Simulation summary

| crystal | space group | method | mean atomic volume [Å3/atom] |
|---|---|---|---|
| orthorhombic Ga₅P₃Te₃ | Pmm2 | DFT-r2SCAN | 24.9 |